At the DFT (r2SCAN) level, Hg<sub>2</sub>MgNa (P4/mmm) shows a crystallographic density D<sub>x</sub> of 8.24 g/cm³, an energy relative to competing phases of 17 meV atom⁻¹, a cohesive energy (E<sub>coh</sub>) of 1.16 eV per atom and a DOS at the Fermi level of 0.33 per eV per atom. At the hybrid DFT (HSE06) level, Tl2Ge4O9 (P63/m) shows a calculated band-gap energy of 4.05 eV. At the r²SCAN+rVV10 level, NbO<sub>4</sub>Cl (Ima2) shows a crystallographic density D<sub>x</sub> of 3.67 g/cm³ and a cohesive energy (E<sub>coh</sub>) of 4.75 eV per atom. At the r²SCAN+rVV10 level, ordered Ba<sub>0.5</sub>Sr<sub>0.5</sub>As (P6<sub>3</sub>/mmc) shows a formation energy from the elements of -1.29 eV per atom.